bare rutile TiO2(110), ligand transfer O* + Htfac → O-H* + tfac* (tfac = trifluoroacetylacetonate), which hands tfac to a top Ti atom (originally bonded to 5 O), 1.15 nm² cell; r2SCAN+rVV10 (remark: sensitive to the slab's thickness); O-Ti separation at the saddle point (bond formed in the reaction) 2.34 Å; H-O separation at the saddle point (bond formed in the reaction) 1.91 Å; H-O separation at the saddle point (bond broken in the reaction) 0.99 Å; lower-bound estimate of the imaginary harmonic frequency at the transition state 47 cm^-1